{"compound": "fluorinated rutile GeO2(110), with 5.6 terminal F and 5.6 bridging F per nm²", "system": "band of the Ge-F stretch of F bonded to Ge (6 modes per cell), in-plane cell area of 1.1 nm²", "method": "rev-vdW-DF2", "remark": "such values missed their lab check in r2SCAN+rVV10", "harmonic band position averaged over modes with intensities as weights [1/cm]": 706}
{"compound": "the gas-phase dissociative ionization e⁻ + MoH(CO)2 → MoH(CO)⁺ + CO + 2 e⁻", "method": "B2GP-PLYP-D3(BJ)//ωB97X-D3(BJ)", "remark": "not checked against measurements", "thermochemical threshold Eth(0 K) [eV]": 9.08}
{"compound": "wurtzite ZnO", "system": "tin-for-zinc substitution adjacent to a missing zinc atom, charge +2, spin 1, about Cs symmetry, nucleus: Zn with 4 O at 1.94 to 2.01 Å, 2.01 Å from the atom with the most spin, mean of 2 alike", "method": "r2SCAN on HSE06 geometries", "⁶⁷Zn quadrupolar coupling constant CQ [MHz]": 15.0, "N↑ − N↓ in the atom's Voronoi cell [electrons]": 0.015}
{"compound": "gas-phase formation of Rh(CH2CHCH2)2(CH3) and Al(CH2CHCH2)(CH3)2 from Rh(CH2CHCH2)3 and Al(CH3)3 via ligand exchange", "method": "r2SCAN-D4//ωB97X-D3(BJ)", "remark": "not checked against measurements; the saddle lies below the separated products; part of the path wasn't followed, so the barrier may be higher; a lower saddle may exist", "ΔH‡(298 K) relative to separated reactants on the singlet surface [kJ mol⁻¹]": 56.4}
{"compound": "La5Ru2", "space_group": "C2/c, monoclinic", "system": "relaxed using the r2SCAN functional, b the shortest axis and a the longest", "method": "HSE06", "vF (Fermi-surface average) [×10⁵ m/s]": 2.60}
{"compound": "B1 MgO", "system": "tin-for-magnesium substitution, uncharged defects, concentration 1×10^20 cm^-3", "method": "PBEsol (partly with r2SCAN force constants) + T-matrix and Boltzmann transport", "remark": "the same calculation in r2SCAN missed its lab check", "drop in κ_lat at room temperature [%]": 33, "defect contribution to the thermal resistivity at room temperature [m K/kW]": 9.0}
{"compound": "gaseous SnF2Br⁻", "system": "singlet, anion of: bromodifluorotin", "method": "ωB97X-D3(BJ)", "Sn–F interatomic distance (central atom to ligand) [angstrom]": 1.992, "tin–bromine distance [angstrom]": 2.635, "bromine–tin–fluorine angle [°]": 96, "angle F-Sn-F [°]": 94}
{"compound": "B33 ZrAl", "method": "optB88-vdW//rev-vdW-DF2", "formation enthalpy at 298 K including harmonic vibrational contributions [eV atom⁻¹]": -0.471}
{"compound": "aqueous cleavage of the Si-O bond of Si((CH2)3NH2)(OH)2-OSiH3 (a cluster model of a low-k film or a silane's monolayer) by F⁻", "system": "3 additional explicit H₂O, etchant at 1 mol L⁻¹, associative reaction path", "method": "B3LYP-D4/C-PCM", "remark": "this method missed its lab check", "free energy rise between the two structures that determine the ωB97M-V barrier (25 °C) [kJ mol⁻¹]": 93.2}
{"compound": "amorphous In-Ga-Zn oxide (In:Ga:Zn = 1:1:4)", "system": "O atom (bonded to 2 Ga and 1 Zn; to 1 Ga and 2 Zn without the defect; 2.17 Å from the defect) at an O vacancy holding two H (charge 0; as two H on metals; the missing O was bonded to 2 Ga and 1 Zn; nearest metals Zn at 1.9 Å, Ga at 1.9 Å, Ga at 2.1 Å, Ga at 3.0 Å and Ga at 3.1 Å)", "method": "r²SCAN", "remark": "not checked against measurements; a learned potential made the glass; includes a lasting rearrangement of the glass; with the core hole its sign may differ", "ΔEB(O 1s, initial state) with respect to the pristine-film O average [eV]": -0.01, "initial-state O 1s core-level shift (CLS) from the same atom's binding energy in the pristine structure [eV]": 0.33}
{"compound": "wurtzite-type Ga0.75Sc0.25N with lutetium substituted on 16.7% of the cation sites", "system": "zero external stress, random alloy modelled by one Ga28Sc12Lu8N48 SQS", "method": "HSE06", "remark": "not checked against measurements", "thickness coupling coefficient kt² [%]": 16.8}
{"compound": "unsupported w-GaN(0001) film (P6_3mc, 3 cation layers)", "system": "2×2 supercell, 3 F⁻ adsorbed on the positive surface and as many H⁺ on the negative surface per 35 Å² cell", "method": "HSE06 on r2SCAN+rVV10 geometries", "remark": "this method missed its lab check; sensitive to the arrangement of H; the k-mesh can miss a band edge", "ionisation energy I from bulk Ev at the surface with positive bound charge [eV]": 8.03, "bulk-based ionization potential (IP) of the negative polar face [eV]": 4.83}
{"compound": "monoclinic (P21/c) ZrO2 with Bi on 6.25% of the cation sites and compensating vacancies on 1.56% of the O sites", "system": "stress-free, one quasi-random Zr30Bi2O63 cell", "method": "HSE06", "orientationally averaged static dielectric constant, clamped cell": 20.3, "lowest principal static κ at fixed strain": 17.3, "intermediate principal component of the static permittivity tensor (clamped)": 21.2, "largest eigenvalue of the static dielectric tensor at fixed strain": 22.3}
{"compound": "freestanding (101)-oriented tetragonal HfO2 (P42/nmc) thin film with a thickness of 6 cation layers", "system": "indexed on a 3.6 × 3.6 × 5.2 Å cell, 1×2 cell, bare, doped with 1 Si for Hf per 89 Å² cell, dopants in the second cation layer", "method": "one-shot HSE06 on r2SCAN+rVV10 orbitals and geometries", "remark": "the same calculation in r2SCAN+rVV10 missed its lab check", "segregation energy, E(Si at this site) − E(Si at slab center) [eV per Si]": -0.312}
{"compound": "HCl adsorbed on Si0.5Ge0.5(100)-(2×1), with one H on each dimer atom", "system": "coverage 0.82 per nm², intact", "method": "r2SCAN+rVV10", "remark": "one random arrangement of the alloy", "adsorption-induced deformation energy of the surface [eV]": 0.01, "deformation energy of the adsorbate [eV]": 0.00, "interaction energy (E_int) of the distorted fragments, adsorbate and surface [eV]": -0.21, "change in nonlocal dispersion energy on adsorption [eV]": -0.12, "adsorption ΔZPE [eV]": 0.03, "harmonic wavenumber of the highest-frequency adsorbate mode [1/cm]": 2778}
{"compound": "N on O's site in a stack of amorphous HfO2 between W(110) electrodes", "system": "1.1 Å from the electrode's outer plane at interface 1, at a site bonded to 1 Hf + 3 W, 8.8×10¹³ per cm²", "method": "HSE06", "remark": "one site in one model", "change in the electrode's Bader electron count caused by the defect": -0.28, "Bader effective charge of the N atom (negative = electrons gained) [e]": -1.65}
{"compound": "Al3Ir", "space_group": "P6_3/mmc, hexagonal", "system": "disorder due to antisite defects, long-range order parameter S = 0.75, with 1 fully ordered and 0 fully disordered", "method": "PBEsol", "remark": "the perfect host distorts too; the lattice partly rebuilt itself on relaxing", "r.m.s. atomic displacement √⟨u²⟩ relative to the lattice sites [angstrom]": 0.43, "largest principal strain against the perfect crystal at equal volume (in any cell, uncertain by up to 2 points) [%]": 3.0}
{"compound": "gas-phase dissociative ionization e⁻ + SnH3(NMe2) → SnH3 + NMe2⁺ + 2 e⁻", "method": "B2GP-PLYP-D3(BJ)//ωB97X-D3(BJ)", "remark": "not checked against measurements; a ground state's spin is unsure; the ion is taken intact, though it has a lower isomer", "thermochemical threshold Eth(0 K) [eV]": 11.40}
{"compound": "gas-phase reaction HfI4 + H2S → HfI3(SH) + HI", "method": "CCSD(T)//PBE0-D3(BJ)", "remark": "not checked against measurements; the barrier from the reactants' complex may be much higher", "one-step activation enthalpy at 298 K relative to the separated reactants [kJ mol⁻¹]": 72.3}
{"compound": "isolated neutral Cl–Au atom pair", "system": "pair energy minus the sum of the isolated-atom energies, lowest state found", "method": "scalar-relativistic CCSD(T)", "remark": "not checked against measurements", "V(r = 0.45 Å) [eV]": 2587.4, "V(r = 0.5 Å) [eV]": 1874.3, "V(r = 0.6 Å) [eV]": 1051.7, "V(r = 0.8 Å) [eV]": 374.2, "V(r = 0.9 Å) [eV]": 225.8, "V(r = 1 Å) [eV]": 138.8}
{"compound": "AlH3I adsorbed on Mo(110)", "method": "optB88-vdW//rev-vdW-DF2", "remark": "the same calculation in rev-vdW-DF2 missed its lab check; some starts fell apart, so it may be short-lived", "ΔEf (vs. Al(s), HI(g), H2(g)) [eV]": -3.78}
{"compound": "beta-Si3N4", "system": "boron-for-silicon substitution adjacent to the hydrogen interstitial, spin state with total moment 0 μB for defect charge 0 and 1 μB for defect charge -1, metastable form of the defect at charge -1", "method": "DD-r2SCAN", "remark": "it has rearranged away from the named sites; one charge is never the lowest (negative U)", "ΔQ (0/-1) [amu^½ Å]": 1.76, "ΔR_max between charge states 0 and -1 [angstrom]": 0.86}
{"compound": "an O vacancy near the interface of amorphous Al2O3 on amorphous InGa3Zn2O8", "system": "2.6 Å into the amorphous InGa3Zn2O8 from interface 1, at a site bonded to 1 Ga + 2 Zn", "method": "HSE06", "remark": "one site in one model; the glass itself may hold the carrier; includes a wider rearrangement of the stack; not converged with the cell's size; a lower structure may be missing; this method missed its lab check", "trap energy ET − EV for the +2/0 transition, with respect to the a-InGa3Zn2O8 valence band [eV]": 2.64, "trap depth below the conduction band of amorphous InGa3Zn2O8, +2/0 transition [eV]": 0.22, "trap energy ET − EV for the +2/0 transition, with respect to the a-Al2O3 valence band [eV]": 2.40, "trap depth below the conduction band of amorphous Al2O3, +2/0 transition [eV]": 3.04}
{"compound": "PF2O* → PF2* + O* on Pt(111)", "method": "harmonic transition-state theory on RPBE//rev-vdW-DF2", "log10 of the forward rate constant in s⁻¹ at 200 °C": -10.7, "log10 of the forward rate constant in s⁻¹ at 300 °C": -6.6, "log10 of the forward rate constant in s⁻¹ at 400 °C": -3.8, "log10 of the site-normalized backward rate constant in s⁻¹ at unit coverages, 300 °C": 1.9}
{"compound": "a-InGaZnO4 functionalized with OH at 6.9 groups/nm²", "system": "surface O atom (bonded to Ga, and to Hf of the adsorbate; 0.3 Å below the adsorbate-free surface's top heavy atom) beside the adsorbed product of the step O-H* + Hf(NMe2)4 → O-Hf(NMe2)3* + HNMe2, adsorbate coverage of 0.86 per nm²", "method": "r2SCAN on r2SCAN+rVV10 geometries", "remark": "one small patch, and a learned potential made the glass; the surface is metastable, as it has a lower form; the product may have lower forms", "Bader atomic charge q(O) in the electronic ground state [e]": -1.24, "Bader atomic charge q(O) in the core-hole final state, hole charge counted [e]": -0.73}
{"compound": "amorphous SiO2 with 4.1 OH per 100 Å² of surface", "system": "HfI4 adsorbed, at a gas pressure of 10 Pa, in a 1.45 nm² simulation cell", "method": "transition-state theory on r2SCAN+rVV10", "remark": "not checked against measurements; one patch of a glass that a learned potential made; the reference surface relaxed to a lower form; the slab has a lower form", "log10 of the equilibrium fractional coverage by the intact molecule at 250 °C, ignoring reactions": -2.4}
{"compound": "isolated neutral Ne–Mn atom pair", "system": "pair energy minus the sum of the isolated-atom energies, lowest state found", "method": "scalar-relativistic PBE0", "remark": "not checked against measurements", "V(r = 2.6 Å) [eV]": 0.213, "V(r = 2.8 Å) [eV]": 0.125, "V(r = 3 Å) [eV]": 0.069, "V(r = 3.25 Å) [eV]": 0.030}
{"compound": "isolated Al(ads) at step B (triangular microfacet) of Co(0001)", "method": "transition-state theory on r2SCAN+rVV10 with RPBE's prefactor", "remark": "this method missed its lab check on barriers", "adatom jump rate per path on the terrace at 25 °C [s⁻¹]": 1.2e+10, "adatom jump rate per path on the terrace at 100 °C [s⁻¹]": 3.5e+10}
{"compound": "cuprite Cu2O", "system": "cadmium-for-copper substitution", "method": "r2SCAN with HSE06 band edges", "remark": "this method missed its lab check", "q_max (stable charge states) [e]": 1, "minimum stable charge state [e]": -1}
{"compound": "gaseous BCl3(NCMe)", "system": "name: (acetonitrile)trichloroboron", "method": "ωB97M-V without VV10//ωB97X-D3(BJ)", "dipole moment [D]": 9.53}
{"compound": "non-crystalline AlN", "system": "one Ne atom, in one cell's bottleneck window, ringed by 4 aluminum and 4 nitrogen atoms, centered 1.85 Å from the nearest atom of the unperturbed matrix, closest approach 1.99 Å between neon and aluminum", "method": "PBE0-D3(BJ) on r2SCAN+rVV10 geometries", "remark": "not checked against measurements; a learned potential made the glass; bonds of the glass change", "energy barrier for permeation from the gas phase to the highest saddle point on the most favourable path through the glass [eV]": 4.11}
{"compound": "interstitial H near the interface of amorphous SiO2 on amorphous InGaZnO4 (model 2)", "system": "distance to interface 1 = 0.6 Å, in a-InGaZnO4, CN(O) = 1 at q = +1, CN(In) = 1 and CN(Zn) = 1 at q = -1", "method": "HISS", "remark": "one site in one model; one charge is only metastable; the glass itself may hold the carrier; includes a wider rearrangement of the stack; the same calculation in HSE06 missed its lab check", "trap energy ET − EV for the +1/-1 transition, with respect to the a-InGaZnO4 valence band [eV]": 3.77}